First-principles data

tantalum disulfide (C2/m, monoclinic); r2SCAN+rVV10; states at the Fermi level per eV per atom of its element (Ta 5d): 0.79; states at the Fermi level per eV per atom of its element (S 3p): 0.15